{"compound": "Bi at the bcc Mo Σ19 (116)[1-10] symmetric tilt boundary", "system": "substituting on the most open Mo site, one solute atom per 0.61 nm²", "method": "DFT-r2SCAN", "remark": "this method missed its lab check", "energy of the segregated solute minus that of the solute on a substitutional site in bulk Mo [eV]": -2.05}